First-principles data

Compound	System	Method	Remark	Gibbs energy of activation at 25 °C taken as the largest increase from the reactants or any preceding minimum [kJ mol⁻¹]	Base-10 logarithm of the per-bond Eyring rate in s⁻¹ at 25 °C and an etchant concentration of 1 mol L⁻¹
the aqueous oxidation of the Ge-Si bond of Ge(OH)2F-SiH3 (a cluster model of SiGe) by HO2⁻	3 further explicit waters, etchant at 1 mol/L, multistep oxidation	PBE0-D3(BJ)/SMD//B3LYP-D4	this method missed its lab check; ωB97M-V's barriers for Ge and SiGe are far above those from measured etch rates	65.9	1.3